Simulation summary

TPSS gives TiNb (space group P3m1) a density of electronic states g(E) within roughly 0.2 eV on either side of the Fermi level of 1.362 states/eV per atom.

PBE gives Ti<sub>3</sub>NbC<sub>4</sub> (space group No. 166) a density of electronic states g(E) within roughly 0.2 eV on either side of the Fermi level of 0.245 states/eV per atom.

PBE gives Ni<sub>2</sub>GeSi (space group No. 26) (biaxially strained by -1.2% in the (001) plane) a density of electronic states g(E) within roughly 0.2 eV on either side of the Fermi level of 0.275 states/eV per atom.

PBEsol gives Sn<sub>4</sub>Ge<sub>3</sub>C (space group No. 215) (under uniaxial strain of +1.2% in the [111] direction) (remark: doubtful) a density of electronic states g(E) within roughly 0.2 eV on either side of the Fermi level of 0.123 states/eV per atom.